DFT results

BEEF-vdW run on HfTiGe2O8 (space group Imm2) finished: heat of formation = -2.40 eV atom⁻¹
LDA run on AlSiTe (space group R-3m), sheet, 1 layer (remark: doubtful: it includes the strain energy of another functional's geometry) finished: heat of formation = -0.20 eV atom⁻¹
r2SCAN run on tetragonal Mg-Ta compound Mg5Ta4 (space group No. 139) finished: heat of formation = 0.18 eV atom⁻¹
PET-OMat-S (machine-learned potential) run on Ba2TiSe4 (space group I4/mmm) finished: heat of formation = -1.62 eV atom⁻¹
PET-OMAD-S (machine-learned potential) run on orthorhombic Pt-Pd-Ag-Au compound PtPd4Ag3Au (space group No. 44) finished: heat of formation = -0.03 eV atom⁻¹
MACE-MPA-0 (machine-learned potential) run on orthorhombic NbFe4B2 (niobium iron boride) (space group No. 65) (remark: doubtful: it relaxed to a cell whose proportions differ from the given one's by over 8%) finished: heat of formation = -0.31 eV atom⁻¹
HSE06 run on cubic Sc-Pt-Au compound ScPt4Au (space group No. 216) finished: heat of formation = -0.69 eV atom⁻¹
LDA run on CaIr2Zn4 (space group I4/mmm) (remark: doubtful: it includes the strain energy of another functional's geometry) finished: heat of formation = -0.31 eV atom⁻¹
AM05 run on orthorhombic Bi2GaZr3Ta2Hf (space group No. 38) finished: heat of formation = -0.26 eV atom⁻¹
SCAN run on Ag3PSe4 (space group Pmn21) (remark: doubtful: it includes the strain energy of another functional's geometry) finished: heat of formation = -0.12 eV atom⁻¹
r2SCAN run on BaPtZn3 (space group Cmc21) finished: heat of formation = -0.45 eV atom⁻¹
r2SCAN run on trigonal Cs2SO3 (space group No. 164) finished: heat of formation = -1.88 eV atom⁻¹; vs experiment: Cs2SO3 (phase not stated): formation enthalpy -1134.7 kJ/mol (single crystal, 298 K)
r2SCAN run on V2Sn3S10 (space group C2/m) (remark: doubtful: it includes the strain energy of another functional's geometry) finished: heat of formation = -0.68 eV atom⁻¹
HSE06+D3(BJ) run on monoclinic PVS4 (space group No. 12), 2D form, layer number N = 1 (remark: doubtful: it includes the strain energy of another functional's geometry) finished: heat of formation = -0.65 eV atom⁻¹
r2SCAN+rVV10 run on cubic PbRa2TeO6 (space group No. 225) finished: heat of formation = -2.13 eV atom⁻¹
MACE-MPA-0 (machine-learned potential) run on tetragonal YBiO4 (yttrium bismuth oxide) (space group No. 141) finished: heat of formation = -2.00 eV atom⁻¹
r2SCAN+D3(BJ) run on tetragonal Ca-In-Ga compound Ca5InGa2 (space group No. 140) finished: heat of formation = -0.49 eV atom⁻¹
PBEsol run on orthorhombic ordered InP0.25As0.25Sb0.5 (space group No. 38) finished: heat of formation = -0.10 eV atom⁻¹
TPSS run on monoclinic SrGeV2O8 (space group No. 12) (remark: doubtful: it includes the strain energy of another functional's geometry) finished: heat of formation = -2.32 eV atom⁻¹
r2SCAN run on trigonal Co-Ni-Cu compound Co2NiCu3 (space group No. 156) finished: heat of formation = 0.07 eV atom⁻¹
mBEEF run on tetragonal Ba-Cu-Zn compound Ba4CuZn (space group No. 123) (remark: doubtful: it includes the strain energy of another functional's geometry) finished: heat of formation = -0.08 eV atom⁻¹
HSE06 run on orthorhombic Ba-Mg-Bi compound Ba2MgBi2 (space group No. 36) finished: heat of formation = -0.99 eV atom⁻¹
PET-OMat-S (machine-learned potential) run on tetragonal Cs-In compound Cs2In3 (space group No. 139) finished: heat of formation = -0.15 eV atom⁻¹
r2SCAN+D3(BJ)-ATM+SOC run on Rb3LuSc2Po6 (space group C2/m) finished: heat of formation = -1.13 eV atom⁻¹